First-principles data

AlHI₂(ads) → AlHI(ads) + I(ads) on the Cu(111) surface by rev-vdW-DF2 -> stretched Al-I bond length in the TS geometry (bond breaking) 3.74 Å, imaginary frequency of the transition state (magnitude, rigid slab) 40 cm^-1, Q_ads^TS (Bader, net) 0.28 e, ZPE difference between transition state and initial state -0.01 eV
Al–I scission in adsorbed Al(CH₃CH(CH₂)CH₃)3I yielding surface-bound Al(CH₃CH(CH₂)CH₃)3 and I fragments on Al/Sc-terminated Al₃Sc(111) by rev-vdW-DF2 -> stretched Al-I bond length in the TS geometry (bond breaking) 3.77 Å, imaginary frequency of the transition state (magnitude, rigid slab) 21 cm^-1, Q_ads^TS (Bader, net) -0.80 e, ZPE difference between transition state and initial state -0.01 eV